Computed values

crystal  case  method  remark  result
a-In–Ga–Zn–O with cation ratio In:Ga:Zn = 2:3:1  O atom (bonded to 2 In and 2 Ga; 3.06 Å from the defect) at interstitial H (charge -1; as a hydroxyl; nearest metals Zn at 2.2 Å, In at 2.4 Å, In at 2.6 Å, In at 2.8 Å and Ga at 3.3 Å)  r2SCAN  such values missed their lab check; a learned potential made the glass; metals trap two of the electrons, and in HSE06 such forms are almost never as stable as charge +1  C_Q(¹⁷O) 3.32 MHz; quadrupolar asymmetry parameter ηQ 0.87
amorphous gallium-zinc oxide (5:1 Ga:Zn)  O atom (bonded to 3 Ga at 1.85 to 1.90 Å) (the higher in coupling of 2 such), defect-free, quenched sample 3  r2SCAN  such values missed their lab check; a learned potential made the glass  C_Q(¹⁷O) 6.24 MHz; quadrupolar asymmetry parameter ηQ 0.10
amorphous gallium-zinc oxide (2:1 Ga:Zn)  O atom (bonded to 2 Ga and 1 Zn; 3.65 Å from the defect) at interstitial H (charge -1; as H on metal; nearest metals Ga at 1.6 Å, Zn at 1.9 Å, Ga at 3.0 Å, Ga at 3.3 Å and Ga at 3.6 Å)  HSE06 on r2SCAN geometries  such values missed their lab check; a learned potential made the glass; usually not the lowest form at this charge; includes a lasting rearrangement of the glass; the sign means little, as η is near 1  C_Q(¹⁷O) -4.64 MHz